Co2PdNi4 [I4mm] | MACE-MPA-0 (machine-learned potential) | B0 207 GPa
AlYMg2 [Fm-3m] | DFT-PBEsol | B0 51 GPa
Pb3Sn2MgS6 [C2/m] | DFT-PBEsol | B0 59 GPa
Na3SeO4F [I4/mcm] | SevenNet-0 (machine-learned potential) | B0 31 GPa
UAs [P6_3/mmc], initial structure: wurtzite | DFT-r2SCAN (remark: doubtful) | B0 59 GPa; vs experiment: UAs (Fm-3m): bulk modulus 90 GPa
VCo7 [P-6m2] | SevenNet-l3i5 (machine-learned potential) | B0 161 GPa
Ta2In3 [P4/m] | DFT-HSE06 | B0 126 GPa
SrS3 [P-42_1m] | AM05 | B0 46 GPa
ScOF [R-3m] | DFT-PBEsol | B0 156 GPa
Ca2CdZnO2S2 [P3m1] | r²SCAN+rVV10 | B0 78 GPa
NiCuAl2 [Imm2] | EAM (force field) (remark: doubtful: it relaxed to a cell whose proportions differ from the given one's by over 8%) | B0 73 GPa
SrFeRhAs2 [F222], F222-type ordering | PET-OMat-S (machine-learned potential) | B0 70 GPa